{"compound": "InGaSe2", "system": "sheet", "method": "HSE03", "remark": "doubtful", "ionization energy [eV]": 6.38}
{"compound": "ZrSiC₂", "space_group": "#186", "system": "in the unit cell of TiSiC₂", "method": "r²SCAN", "computed smallest direct gap [eV]": 1.121}
{"compound": "GeSi2", "space_group": "I-4m2", "method": "DFT-LDA", "lowest optical phonon at the zone centre (negative if imaginary) [cm⁻¹]": 99.47}
{"compound": "In₂BAlN₄", "space_group": "#82", "system": "biaxially strained by -1% in the (001) plane", "method": "GGA-PBEsol", "lattice constant a [Å]": 4.519, "lattice constant c [Å]": 8.639, "density [g/cm³]": 6.090, "mean distance to the nearest neighbour [Å]": 1.778, "shortest distance from In to its first shell of neighbours [Å]": 2.141, "longest distance from In to its first shell of neighbours [Å]": 2.177}
{"compound": "Al₆P₅As", "space_group": "#8", "method": "MACE-MPA-0 (machine-learned potential)", "energy of formation [eV/atom]": -0.31}
{"compound": "TiRuNiGa intermetallic", "space_group": "#99", "method": "GGA-PBEsol", "volume [Å³/atom]": 13.2}
{"compound": "Y₂CoZn₄Pb₄ intermetallic", "space_group": "#25", "system": "biaxially strained by -1% in the (010) plane", "method": "PET-OMat-S (machine-learned potential)", "energy relative to the unstrained cell [meV/atom]": 1.341, "mean in-plane stress, positive in tension [GPa]": -0.975}
{"compound": "ZrNiCu intermetallic", "space_group": "#189", "method": "SevenNet-0 (machine-learned potential)", "remark": "doubtful: it relaxed to a cell whose proportions differ from the given one's by over 8%", "shear modulus (Hill average) [GPa]": 27.11, "Young's modulus (Hill average) [GPa]": 76.56, "elastic constant C11 [GPa]": 173.9, "elastic constant C12 [GPa]": 121.7, "elastic constant C13 [GPa]": 138.1, "elastic constant C33 [GPa]": 167.7}
{"compound": "TiHfGe₂O₈", "space_group": "#82", "method": "GGA-PBEsol", "energy of formation [eV/atom]": -2.55}
{"compound": "tungsten tantalum nitride WTaN₂", "space_group": "#156", "method": "GGA-PBE", "density of states within about 0.2 eV of the Fermi level [states/eV per atom]": 0.751, "mean Fermi velocity [10⁵ m/s]": 2.807}
{"compound": "molybdenum rhenium sulfide MoReS₄", "space_group": "#8", "method": "r2SCAN+rVV10", "remark": "doubtful: it includes the strain energy of another functional's geometry", "energy of formation [eV/atom]": -0.74}
{"compound": "In2GaAs3", "space_group": "I-4m2", "method": "GGA-PBE", "energy of formation [eV/atom]": -0.26}
{"compound": "barium scandium tantalum oxide Ba₂ScTaO₆", "space_group": "#123", "system": "uniaxial ε_[100] = +1.5%, ε⊥ = 0", "method": "SevenNet-l3i5 (machine-learned potential)", "energy relative to the unstrained cell [meV/atom]": 2.803, "uniaxial stress, positive in tension [GPa]": 4.029}
{"compound": "Bi2Te3", "space_group": "R-3m", "system": "-2.25% biaxial strain in the (0001) plane", "method": "PET-OMAD-S+D3(BJ) (machine-learned potential)", "energy relative to the unstrained cell [meV/atom]": 5.015, "mean in-plane stress, positive in tension [GPa]": -1.165}
{"compound": "monoclinic MnSb2S4", "space_group": "C2/m", "system": "-1.5% biaxial strain in the (001) plane", "method": "r²SCAN", "computed band gap [eV]": 1.03, "measured": "unstrained MnSb2S4 (phase not stated): band gap = 1.0 eV (600 to 750 K, thermal gap, electrical conductivity)"}
{"compound": "Ti₃NbSi₂Ge₂", "space_group": "#6", "method": "GGA-PBE", "lattice constant a [Å]": 4.582, "lattice constant b [Å]": 3.636, "lattice constant c [Å]": 7.561, "density [g/cm³]": 5.773, "mean distance to the nearest neighbour [Å]": 2.595, "β of the conventional cell [°]": 90.02}